Within r²SCAN, an In atom (bonded to 5 O; 2.70 Å from the defect) at an O vacancy holding two H (charge +2; as one H on metal and a hydroxyl; the missing O was bonded to 4 In; nearest metals In at 2.1 Å, In at 2.5 Å, In at 2.8 Å, In at 2.9 Å and In at 3.5 Å) in In2O3 in the amorphous phase (remark: such values missed their lab check, which had only other elements; a learned potential made the glass) is found to have a C_Q(¹¹⁵In) of -234 MHz and a quadrupole asymmetry parameter η of 0.61.
Within a collision-limit estimate on ωB97M(2)//PBE0-D3(BJ), the gas-phase reaction CH3I → CH2I + H (remark: not checked against measurements) is found to have an upper limit of log10 k∞ (k∞ in s⁻¹) at 200 °C of -29.5, an upper limit of log10 k∞ (k∞ in s⁻¹) at 300 °C of -21.3 and an upper limit of log10 k∞ (k∞ in s⁻¹) at 400 °C of -15.5.
Within LAK ΔSCF on r2SCAN geometries, an O atom (neighbours Ga at 1.86 Å (which has 4 O), Ga at 1.88 Å (4 O), Ga at 1.88 Å (4 O); 2.98 Å from the defect) at an O vacancy holding one H (charge +1; as H on metal; the missing O was bonded to 1 In, 1 Ga and 1 Zn; nearest metals Zn at 1.8 Å, In at 2.2 Å, Ga at 2.7 Å, Zn at 3.3 Å and Zn at 3.7 Å) in amorphous InGaZnO_x (In/Ga/Zn molar ratio 1/3/2) (remark: not checked against measurements; a learned potential made the glass; without the cell's charged background, about 0.2 eV higher per unit of positive charge) is found to have a ΔEB(O 1s) with respect to the pristine-film O average of 1.15 eV.
An O atom (in C3H6O; bonded to C, and to Si of the surface) of reacted acetone (turned into C4H9O (with CH3 from the slab, on Si)) on (101)-oriented α-cristobalite SiO2 with surface concentrations of 2.4 × 10¹⁴ OSi(CH3)3/cm² and 2.4 × 10¹⁴ OH/cm² (coverage 0.61 per nm²) was studied in HSE06 ΔSCF on r2SCAN+rVV10 geometries (remark: its lab check passed, but had no case like this; one of several forms of this termination; other products may be lower), where its oxygen 1s ionisation energy referred to the adsorbate-free surface's vacuum level after calibration against a single measured line equals 536.22 eV and its O 1s binding energy shift relative to the substrate peak equals -1.00 eV.
Within scalar-relativistic ωB97M-V, an isolated pair of neutral Co and Ge atoms (lowest electronic state found, relative to the separate atoms) (remark: not checked against measurements) is found to have an E_int at R = 2 Å of -1.433 eV.
gaseous ClNO2 (name: nitryl chloride) was studied in ωB97M-V without VV10//ωB97X-D3(BJ) (remark: not checked against measurements), where its isotropic static electronic polarizability equals 5.46 Å3.
An In atom (bonded to 5 O at 2.08 to 2.26 Å) in amorphous In-Zn oxide (In:Zn = 2:1) (defect-free, quenched sample 2) was studied in r2SCAN with semicore states (remark: such values missed their lab check, which had only other elements; a learned potential made the glass), where its C_Q(¹¹⁵In) equals 144 MHz.
Si–H bond cleavage in SiH3-H by F⁻ in aqueous solution (3 further explicit waters, etchant at 1 mol/L, associative path) was studied in ωB97M-V/SMD//B3LYP-D4 (remark: this method missed its lab check; the change with temperature is unreliable), where its effective activation Gibbs energy at 80 °C (maximum rise above the lowest preceding minimum, reactants included) equals 116.6 kJ mol⁻¹ and its log10 of the Eyring rate constant per bond (s⁻¹) at 80 °C and 1 M etchant equals -4.4.